First-principles data

- substitutional Rh on the Al site at the Σ3 (112)[1-10] symmetric tilt grain boundary of CsCl-type RhAl, one antisite atom per 0.87 nm²: RPBE (remark: not checked against measurements) segregation energy from a substitutional site in bulk RhAl (negative if bound) (most stable site) -0.88 eV
- S substituting for Rh at the coincidence interface of RhAl(110) with O-terminated α-quartz SiO2(0001), substituting for Rh 0.7 Å from the interface plane, one solute atom per 1.25 nm², matched at 10:6 surface cells, rotated by 0°, SiO2 strained by 0.9% and -1.1%: DFT (r2SCAN) (remark: not checked against measurements; an idealized interface, with no sites tried inside the SiO2; the partner has distorted; the solute relaxes over 1 Å off that site) segregation energy from a substitutional site in bulk RhAl (negative if bound) -4.48 eV